formula, space group, system, method, remark, result
CuS2 (copper disulphide), #194, -, PET-OMat-S (machine-learned potential), doubtful: it includes the strain energy of another functional's geometry, formation energy per atom 0.2 eV/atom
Zr3Si3N8, R-3m, -, PBEsol, -, calculated minimum direct band gap 1.466 eV
MgS2, C2/m, -, r2SCAN, -, isotropic shear modulus μ (Hill approximation) 21.04 GPa; Hill Young's modulus EH 56.91 GPa; Poisson's ratio (Hill) 0.352; polycrystalline longitudinal sound velocity 6.199 km/s; polycrystalline transverse sound velocity 2.961 km/s; Debye characteristic temperature from elastic data 362.9 K
LaY, #187, "biaxially strained by +3.6% in the (0001) plane, cell otherwise fixed", LDA, doubtful, strain energy Es 21.12 meV atom⁻¹
ordered Sc0.6In0.4N, #166, ε_biax = +0.8% in the (0001) plane, PBEsol, doubtful: the differences between the cells may be largely numerical noise or rounding, hole effective mass (harmonic mean over directions) 0.401 mₑ
ordered NbSe1.5Te0.5, -, "two-dimensional structure, in-plane εxx = εyy = +1%", LDA, doubtful, WF 5.7 eV
SnI2, -, "sheet, on the lattice of PbI2", PET-OMat-S (machine-learned potential), -, lowest Γ-point phonon frequency excluding acoustic modes (imaginary reported as negative) 48.31 cm⁻¹
TiPdSi2, #31, uniaxially strained by +0.5% along [001], PET-MAD-S 1.6 (machine-learned potential), -, volume 14 A^3/atom